[DFT (PBE)] WMo2ReS8, freestanding sheet, ε_biax = +1.2% in plane: work function = 4.35 eV